Calculated properties

With ωB97M(2)//PBE0-D3(BJ), we obtain for the gas-phase reaction CH3Br → CH2Br + H a bond dissociation enthalpy (BDE) at 298 K of 422.5 kJ/mol.